Calculated properties

Within DFT (r2SCAN), an O atom (bonded to 3 Zn; 2.99 Å from the defect) at an O vacancy (charge +2; the missing O was bonded to 1 In, 1 Ga and 1 Zn; nearest metals In at 2.2 Å, Zn at 2.7 Å, Ga at 2.8 Å, Zn at 3.0 Å and Zn at 3.2 Å) in amorphous InGaZnO4 of low density (5.24 g/cm³) (remark: not checked against measurements; a learned potential made the glass; without the cell's charged background, about 0.2 eV higher per unit of positive charge; with the core hole its sign may differ) is found to have an initial-state O 1s binding energy relative to the average for oxygen in the defect-free film of -0.41 eV and a defect-induced initial-state shift in the O 1s binding energy of the same atom of 0.02 eV.